Calculated properties

InYN in P3m1, #156, 2 + 2 superlattice by PET-OMat-S (machine-learned potential) => formation energy per atom -0.60 eV/atom
ordered RbTe$_{0.5}$Se$_{0.5}$S$_2$ in P1, #1 by DFT-PBEsol => formation energy per atom -0.53 eV/atom
AsTe in Fm$\bar{3}$m, #225 by DFT-PBEsol => formation energy per atom 0.07 eV/atom
ordered TaTeSe$_{1.5}$S$_{1.5}$ in C2, #5, 2 + 2 superlattice by PET-MAD-S 1.6 (machine-learned potential) => formation energy per atom -0.55 eV/atom